Calculated properties

Cr monomer on bare GaN(10-10); r2SCAN+rVV10 (remark: this method missed its lab check on metal adatoms; a lower site may have been missed; the adatom is metastable, as it's lower once it enters or rearranges the surface); adatom binding energy relative to the free atom (negative = bound): -2.215 eV
Cr_1 on monolayer WS₂; HSE06+D3(BJ)//r2SCAN+rVV10 (remark: the same calculation in r2SCAN+rVV10 missed its lab check on metal adatoms); adatom binding energy relative to the free atom (negative = bound): -1.033 eV
single Mn atom adsorbed on Ti(0001) at a biaxial strain of −3%; RPBE (remark: the same calculation in r2SCAN+rVV10 missed its lab check on metal adatoms; the adatom is metastable, as it's lower once it enters or rearranges the surface; probably depends on the cell's size; functionals disagree on its spin; the clean slab's structure differs between functionals); adatom binding energy relative to the free atom (negative = bound): -2.888 eV
H adatom on Ag(100); DFT-PBEsol (remark: not checked against measurements); adatom binding energy relative to the free atom (negative = bound): -2.266 eV
Re_1 on monolayer MoS₂; rev-vdW-DF2 (remark: the same calculation in r2SCAN+rVV10 missed its lab check on metal adatoms; the adatom is metastable, as it's lower once it enters or rearranges the surface); adatom binding energy relative to the free atom (negative = bound): -2.231 eV
one fluorine atom adsorbed on a 1T-phase PtS₂ monolayer; rev-vdW-DF2 (remark: not checked against measurements); adatom binding energy relative to the free atom (negative = bound): -2.097 eV
single V adatom on Cl-terminated Si(111) (one Cl per surface Si atom); HSE06+D3(BJ)//r2SCAN+rVV10 (remark: the same calculation in r2SCAN+rVV10 missed its lab check on metal adatoms; the adatom is metastable, as it's lower once it enters or rearranges the surface; the program warned about an electronic state; may depend on the cell and k-mesh); adatom binding energy relative to the free atom (negative = bound): -2.758 eV
Mg adatom on Pt(111); r2SCAN+rVV10 (remark: this method missed its lab check on metal adatoms; the program warned about an electronic state); adatom binding energy relative to the free atom (negative = bound): -3.507 eV